Mo on Nb's site in amorphous NbN, mean over sites by RPBE on r2SCAN geometries (remark: not checked against measurements; a learned potential made the glass; sites were chosen for an easy hop of the host's atom) → dopant–vacancy pair binding energy, adjacent Nb vacancy, positive if attractive -0.13 eV
Nb-site Ru in amorphous NbN, averaged over sites by RPBE on r2SCAN geometries (remark: not checked against measurements; a learned potential made the glass; sites were chosen for an easy hop of the host's atom) → dopant–vacancy pair binding energy, adjacent Nb vacancy, positive if attractive -0.07 eV